{"formula": "Si(100)-(2×1), with one F on each dimer atom", "case": "etch step (*O)(*Si)(*SiF)SiF + HF(g) → (*Si)(*SiF)SiF2···*OH (HF adding across the Si-O back bond; O inserted in one of its back bonds), 1.18 nm² cell", "xc": "transition-state theory on RPBE//r²SCAN+rVV10", "remark": "r2SCAN+rVV10 missed its lab check on barriers", "log10 of the rate of crossing the barrier in s⁻¹ (from the gas at 1 Torr, per free site, 25 °C)": -15.8, "log10 of the rate of crossing the barrier in s⁻¹ (from the gas at 1 Torr, per free site, 250 °C)": -7.9, "log10 of the rate of crossing the barrier in s⁻¹ (from the gas at 1 Torr, per free site, 600 °C)": -3.6}
{"formula": "initially bare Si0.5Ge0.5(100), with buckled dimers (p(2×2)), after adsorbing 1.6 HF per nm²", "case": "reaction HF(g) → HF(surface, split or whole), lateral cell area of 1.23 nm²", "xc": "HSE06//r²SCAN+rVV10", "remark": "r2SCAN+rVV10 missed its lab check on metals; one random arrangement of the alloy", "mean reaction energy (from zero up to this coverage) [eV]": -2.48, "mean reaction energy (from 0.8 per nm² up to this coverage) [eV]": -2.54}
{"formula": "isolated Mo adatom on W(110) whose top layer contains Ga at a fraction of 1/4", "xc": "PBEsol", "remark": "not checked against measurements; the added element's arrangement is assumed", "hopping diffusion barrier in the easiest direction [eV]": 1.453}
{"formula": "HCHO adsorbed on β-Si3N4(0001) with 6.0 NH2 and 6.0 NH per nm²", "case": "coverage 0.67 per nm², intact", "xc": "HSE06-D3//r²SCAN+rVV10", "remark": "not checked against measurements; at best metastable, as a reacted form is lower in r2SCAN+rVV10", "adsorption energy (negative if bound) [eV]": -0.36}
{"formula": "monoclinic hafnia", "case": "H-Ti pair (H_i–Ti_Hf), lowest-energy configuration for each charge state", "xc": "r2SCAN", "remark": "the supercell may bias an open shell's anisotropy; not checked against measurements", "lowest principal value of the elastic dipole (positive if it expands the crystal) (charge 0) [eV]": -5.0, "middle principal value of the elastic dipole (positive if it expands the crystal) (charge 0) [eV]": -4.1, "highest principal value of the elastic dipole (positive if it expands the crystal) (charge 0) [eV]": 0.6}
{"formula": "aluminum nitride (AlN)", "sg": "F-43m", "case": "In substituting for Al at an intrinsic stacking fault (ISF) on (111), charge state 0", "xc": "r²SCAN (VASP)", "relaxation volume (far from the fault) [Å³]": 8.9}
{"formula": "amorphous multicomponent oxide with In, Ga and Zn cations in a mole ratio of 2:1:1", "case": "O atom (bonded to 2 In and 1 Zn; 3.57 Å from the defect) at interstitial H (charge -1; as H on metal; nearest metals Zn at 1.6 Å, In at 2.1 Å, Ga at 2.7 Å, Zn at 2.8 Å and In at 3.2 Å)", "xc": "LAK on r²SCAN geometries", "remark": "such values missed their lab check; a learned potential made the glass; usually not the lowest form at this charge", "quadrupole coupling C_Q of ¹⁷O [MHz]": 2.30}
{"formula": "gas-phase dissociative ionization e⁻ + BMeBr2 → BBr2⁺ + CH3 + 2 e⁻", "xc": "B2GP-PLYP-D3(BJ)//ωB97X-D3(BJ)", "remark": "not checked against measurements", "thermochemical threshold energy at 0 K [eV]": 11.46}
{"formula": "single Cu adatom on Cu(100) with 25% of the surface-layer atoms replaced by Ti", "xc": "RPBE", "remark": "not checked against measurements; the added element's arrangement is assumed", "hopping diffusion barrier in the easiest direction [eV]": 0.466, "barrier for exchange with a surface atom [eV]": 0.292}
{"formula": "reaction Mo((CH3)3CN)2Cl2(g) + 2/3 NH3(g) → Mo(s) + 2 CH3C(CH2)CH3(g) + H2(g) + 4/3 N2(g) + 2 HCl(g)", "xc": "CCSD(T) with measured sublimation enthalpies", "reaction enthalpy at 298 K [eV]": 1.77}
{"formula": "MoOCl4 adsorbate on a fluorinated α-Al2O3(0001) slab, 15.3 bridging F atoms/nm²", "case": "undissociated, 0.73 molecules/nm²", "xc": "HSE06-D3//r²SCAN+rVV10", "remark": "not checked against measurements", "adsorption energy (negative if bound) [eV]": -0.66}
{"formula": "4H-silicon carbide", "case": "H-P pair (H_i–P_Si), lowest-energy configuration for each charge state", "xc": "DD-r²SCAN", "remark": "the pair may not be bound; its two charges lie on unlike sites or axes; not checked against measurements", "transition level above valence band (+2/0) [eV]": 1.46, "pressure coefficient of the transition level's height above the valence band (+2/0) [meV/GPa]": 1, "pressure coefficient of the transition level's depth below the conduction band (+2/0) [meV/GPa]": 2}
{"formula": "gallium phosphide (GaP)", "case": "vanadium atom occupying a Ga lattice site, charge-neutral, N↑ − N↓ = 2", "xc": "HSE06", "remark": "from a small supercell, whose images affect the defect strongly", "distance from V to P (the 4 nearest P) [Å]": 2.38, "stretching force constant between V and P (the 4 nearest P) [eV/Å²]": 7.8}
{"formula": "α-GeTe", "sg": "R3m", "case": "H on Te's site", "xc": "r²SCAN+rVV10 with HSE06 band edges", "remark": "a further charge may be stable; a charge may not be stable; this method missed its lab check", "highest stable charge [e]": 1, "lowest stable charge [e]": -1}
{"formula": "dehydrated amorphous SiO2 with strained, exposed Si sites and 1.4 free OH/nm²", "case": "surface Si atom (bonded to 4 O, and to O of the adsorbate; 0.8 Å below the adsorbate-free surface's top heavy atom) beside intact adsorbed Hf(MeCp)2Me(OMe), at a coverage of 0.69/nm²", "xc": "PBEsol ΔSCF on r²SCAN+rVV10 geometries", "remark": "its lab check passed, but had no case like this; one small patch, and a learned potential made the glass; the surface is metastable, as it has a lower form", "core-level Si 2p3/2 binding energy (from the vacuum level of the adsorbate-free surface, calibrated to one measured line) [eV]": 108.63, "core-level Si 2p3/2 binding-energy shift (relative to the substrate's own line) [eV]": 0.06}
{"formula": "TaN", "sg": "P-6m2", "case": "C migration by the interstitial mechanism, at rest C takes a site of N and pushes that atom out, at the highest saddle for diffusion within the (001) plane, C next to 3 N and 6 Ta", "xc": "r2SCAN", "remark": "rough, from a coarse k-mesh", "relaxation volume [Å³]": 8.7}
{"formula": "O vacancy near the interfaces of HfO2 over SiO2 on Si(110)", "case": "interface 2: first SiO2/HfO2 interface, depth in amorphous HfO2: 3.5 Å, nearest neighbors of site: 3 Hf", "xc": "TASK", "remark": "one site in one model; shallow levels aren't counted; the defect moves or rebonds away from this site; a lower structure may be missing", "stable charge across the gap of Si [e]": 2}
{"formula": "substitutional N at the O site in a-InGaZnO with In:Ga:Zn = 4:2:3", "xc": "HSE06 (relaxed in HSE06)", "remark": "a learned potential made the glass; not checked against measurements, and a related check on crystals missed; the sites that gave a value needn't be typical", "standard deviation over sites of the reaction energy of filling the O vacancy (from ½N2, charge +2 when empty and -1 when filled, Fermi level at the conduction band minimum) [eV]": 0.80}
{"formula": "gaseous IO2⁺", "case": "singlet, cation of: iodine dioxide", "xc": "ωB97X-D3(BJ)", "Hirshfeld charge on the I atom [e]": 1.15, "Hirshfeld charge on each O atom [e]": -0.08}
{"formula": "gas-phase dissociative electron attachment e⁻ + Sn(NMe2)4 → Sn(NMe2)3 + NMe2⁻", "xc": "ωB97M-V//ωB97X-D3(BJ)", "remark": "not checked against measurements", "thermochemical threshold energy at 0 K [eV]": 1.96}
{"formula": "Al,F-codoped polar orthorhombic ZrO2 (Pca2₁) with Al on 6.25% of cation sites and F on 3.12% of anion sites", "case": "zero pressure, one Zr30Al2O62F2 SQS", "xc": "r2SCAN", "mean static permittivity (at fixed strain)": 26.1, "static permittivity along the long axis a (at fixed strain)": 20.8, "static permittivity along b (at fixed strain)": 28.0, "static permittivity along the polar axis c (at fixed strain)": 29.5}
{"formula": "gaseous HfCl2(NH3)", "case": "name: amminedichlorohafnium", "xc": "ωB97M-V//ωB97X-D3(BJ)", "remark": "spin-contaminated", "electronic energy of the triplet relative to the singlet [eV]": 0.35}
{"formula": "Σ7 (111) twist grain boundary in rock-salt TiN", "xc": "RPBE", "remark": "not checked against measurements", "work of separation [J/m²]": 3.42}
{"formula": "hydroxylated wurtzite ZnO(0001) (5.6 bridging OH/nm²)", "case": "surface Zn atom (bonded to 3 O, and to Cl of the adsorbate; 1.1 Å below the adsorbate-free surface's top heavy atom; one of 2 alike) beside the adsorbed product of the step O-H* + ZrCl4 → O-ZrCl3* + HCl, at a coverage of 0.92/nm²", "xc": "r²SCAN+rVV10", "remark": "the slab has an unscreened polarization field; the product may have lower forms", "shortest bond length Zn-O [Å]": 1.98, "longest bond length Zn-O [Å]": 2.07, "bond length Zn-Cl (to the adsorbate) [Å]": 2.46}